Calculated properties

Formula	Symmetry	Method	Result
La3IrGa	C2/m	r2SCAN	states at Fermi level with spin-orbit coupling 0.95 per eV per atom
orthorhombic Ag$_2$AsBaTe$_4$	I222, orthorhombic	r²SCAN+rVV10	states at Fermi level with spin-orbit coupling 0.43 per eV per atom
monoclinic AuBaSe$_3$	P2$_1$/m, monoclinic	r²SCAN+rVV10	states at Fermi level with spin-orbit coupling 0.11 per eV per atom
trigonal Ta$_3$V$_8$W	P3m1, trigonal	r2SCAN	states at Fermi level with spin-orbit coupling 0.55 per eV per atom; cohesive energy with spin-orbit coupling 5.72 eV/atom
tetragonal Fe$_4$MoPt$_5$	P4/mmm, tetragonal	r2SCAN	states at Fermi level with spin-orbit coupling 0.57 per eV per atom
monoclinic Au$_2$GaSn$_8$	C2/m, monoclinic	r2SCAN	states at Fermi level with spin-orbit coupling 0.39 per eV per atom
tetragonal AlIr$_5$Sc$_4$	P4/mmm, tetragonal	r2SCAN	states at Fermi level with spin-orbit coupling 0.16 per eV per atom; cohesive energy with spin-orbit coupling 6.23 eV/atom
monoclinic Au$_3$Ba$_6$Bi	P2$_1$/m, monoclinic	r2SCAN	states at Fermi level with spin-orbit coupling 0.55 per eV per atom
hexagonal Ag$_2$BaSn$_3$	P6/mmm, hexagonal	r2SCAN	states at Fermi level with spin-orbit coupling 0.39 per eV per atom
PtAg2	P-3m1	r2SCAN	states at Fermi level with spin-orbit coupling 0.36 per eV per atom
monoclinic Au$_7$Zn$_5$	C2/m, monoclinic	r2SCAN	states at Fermi level with spin-orbit coupling 0.26 per eV per atom
rhombohedral Sb$_2$SrZr	R3m, rhombohedral	r²SCAN+rVV10	states at Fermi level with spin-orbit coupling 0.24 per eV per atom